compound  system  theory  remark  min(apc, bpc, cpc) [Å]  length of the middle pseudocubic axis [Å]  longest edge of the pseudocubic cell [Å]
cobalt-doped ZrO2, monoclinic P21/c polymorph, 6.25% cation-site substitution, 3.12% of O sites vacant as compensation  no applied stress, one SQS realization with cell contents Zr30Co2O62  HSE06  not checked against measurements  5.156  5.184  5.316
non-polar orthorhombic (Pbcn) HfO2 with Sr on 6.25% of the cation sites and compensating vacancies on 3.12% of the O sites, with the dopants filling adjacent cation planes in turn, normal to the polar phase's b axis  variable-cell relaxation to zero stress, Hf30Sr2O62 supercell  r2SCAN+rVV10  not checked against measurements  4.970  5.211  5.642
Pca2₁ Hf0.5Zr0.5O2 with 3.12% Ca on cation sites, compensated by vacancies on 1.56% of O sites  coherent with the (001) plane of the polar phase at +2% biaxial strain, in its own most stable orientation, one SQS supercell (Zr16Hf15CaO63)  LDA  not checked against measurements  4.937  5.101  5.303
bismuth-doped ZrO2, monoclinic P21/c polymorph, 18.8% cation-site substitution, 4.69% of O sites vacant as compensation  no applied stress, one SQS realization with cell contents Zr26Bi6O61  LDA  not checked against measurements  5.168  5.245  5.304
non-polar orthorhombic (Pbcn) HfO2 with Sr on 3.12% of the cation sites and compensating vacancies on 1.56% of the O sites  clamped to the polar phase's (001) plane at -2% biaxial strain, in its own lowest orientation, one quasi-random Hf31SrO63 cell  PBEsol  not checked against measurements  4.922  5.135  5.693
tetragonal (P42/nmc) Hf0.5Zr0.5O2 with V on 12.5% of the cation sites and compensating vacancies on 3.12% of the cation sites  stress-free, one quasi-random Zr14Hf13V4O64 cell  r2SCAN+rVV10  not checked against measurements; the tetragonal cell is distorted, and is tetragonal only on average  5.046  5.052  5.248
manganese-doped ZrO2, monoclinic P21/c polymorph, 3.12% cation-site substitution, 1.56% of O sites vacant as compensation  no applied stress, one SQS realization with cell contents Zr31MnO63  HSE06  not checked against measurements  5.155  5.189  5.325
non-polar orthorhombic (Pbcn) Hf0.5Zr0.5O2 with In on 3.12% of the cation sites and Ta on 3.12% of the cation sites  stress-free, one quasi-random Hf15Zr15InTaO64 cell  PBEsol  not checked against measurements  4.938  5.199  5.700
t-phase ZrO2 (space group P42/nmc) with 6.25 cation% Sc and 6.25 cation% V  no applied stress, one SQS realization with cell contents Zr28Sc2V2O64  LDA  not checked against measurements  5.021  5.043  5.105
tetragonal P42/nmc Hf0.5Zr0.5O2 with La substituting 12.5% of the cation sites and charge-compensating vacancies on 3.12% of the O sites  coherent with the (111) plane of the polar phase at -2% biaxial strain, in its own most stable orientation, one SQS supercell (Hf14Zr14La4O62)  r2SCAN+rVV10  not checked against measurements; the tetragonal cell is distorted, and is tetragonal only on average  5.148  5.164  5.167
Hf0.5Zr0.5O2 in the monoclinic P21/c phase, La substituting on 3.12% of cation sites and F on 1.56% of anion sites  no applied stress, one SQS realization with cell contents Zr16Hf15LaO63F  PBEsol  not checked against measurements  5.137  5.210  5.299
tetragonal P42/nmc Hf0.5Zr0.5O2 with Al substituting 6.25% of the cation sites and charge-compensating vacancies on 1.56% of the O sites  coherent with the (111) plane of the polar phase at +3% biaxial strain, in its own most stable orientation, one SQS supercell (Hf15Zr15Al2O63)  r2SCAN+rVV10  not checked against measurements; the tetragonal cell is distorted, and is tetragonal only on average  5.089  5.100  5.235
non-polar orthorhombic (Pbcn) Hf0.5Zr0.5O2 with Sc on 12.5% of the cation sites and Ta on 12.5% of the cation sites  stress-free, one quasi-random Hf12Zr12Sc4Ta4O64 cell  LDA  not checked against measurements  4.884  5.132  5.616
monoclinic (P21/c) HfO2 with Si on 6.25% of the cation sites  clamped to the polar phase's (111) plane at -1% biaxial strain, in its own lowest orientation, one quasi-random Hf30Si2O64 cell  LDA  not checked against measurements; the monoclinic phase is strongly distorted  4.962  5.095  5.310
monoclinic (P21/c) Hf0.5Zr0.5O2 with Sc on 6.25% of the cation sites and compensating vacancies on 1.56% of the O sites  clamped to the polar phase's (001) plane at +2% biaxial strain, in its own lowest orientation, one quasi-random Hf15Zr15Sc2O63 cell  LDA  not checked against measurements  5.091  5.096  5.291
P21/c ZrO2 with 3.12% of the cations replaced by Ca and 6.25% by Ta  no applied stress, one SQS realization with cell contents Zr29Ta2CaO64  HSE06  not checked against measurements  5.147  5.195  5.321
tetragonal (P42/nmc) ZrO2 with Sr on 6.25% of the cation sites and compensating vacancies on 3.12% of the O sites  clamped to the polar phase's (111) plane at -2% biaxial strain, in its own lowest orientation, one quasi-random Zr30Sr2O62 cell  LDA  not checked against measurements  5.060  5.066  5.083
ZrO2 in the antipolar Pbca structure with a cation-site Ge doping level of 6.25%  coherent with the (111) plane of the polar phase at +3% biaxial strain, in its own most stable orientation, one SQS supercell (Zr30Ge2O64)  PBEsol  not checked against measurements  5.086  5.176  5.257
gadolinium-doped ZrO2, monoclinic P21/c polymorph, 12.5% cation-site substitution, 3.12% of O sites vacant as compensation  coherent with the (001) plane of the polar phase at -2% biaxial strain, in its own most stable orientation, one SQS supercell (Zr28Gd4O62)  r²SCAN  not checked against measurements  5.019  5.203  5.439
tetragonal (P42/nmc) ZrO2 doped with 6.25 at.% Ce (cation basis)  coherent with the (111) plane of the polar phase at 0% biaxial strain, in its own most stable orientation, one SQS supercell (Zr30Ce2O64)  r2SCAN+rVV10  not checked against measurements  5.103  5.108  5.230
tetragonal P42/nmc HfO2 with La substituting 6.25% of the cation sites and charge-compensating vacancies on 1.56% of the O sites  no applied stress, one SQS realization with cell contents Hf30La2O63  HSE06  not checked against measurements; the tetragonal cell is distorted, and is tetragonal only on average  5.125  5.135  5.166
ZrO2 in the monoclinic P21/c phase, La substituting on 6.25% of cation sites and H on 3.12% of anion sites  no applied stress, one SQS realization with cell contents Zr30La2O62H2  LDA  not checked against measurements  5.113  5.210  5.248
tetragonal (P42/nmc) ZrO2 with uncompensated vacancies on 3.12% of the O sites  clamped to the polar phase's (001) plane at -2% biaxial strain, in its own lowest orientation, Zr32O62 cell  PBEsol  not checked against measurements  4.951  5.100  5.149
tetragonal P42/nmc HfO2 with In substituting 6.25% of the cation sites and charge-compensating vacancies on 1.56% of the O sites  coherent with the (111) plane of the polar phase at -2% biaxial strain, in its own most stable orientation, one SQS supercell (Hf30In2O63)  r2SCAN+rVV10  not checked against measurements; the tetragonal cell is distorted, and is tetragonal only on average  5.110  5.113  5.247